Computed values

AuCu2Ag (P4/mmm)
functional: HSE06
remark: doubtful: the cell and its end members may not have kept one structure
enthalpy of mixing ΔH_mix from the Pm-3m end members AuCu3 and AuAg3: 40.38 meV per atom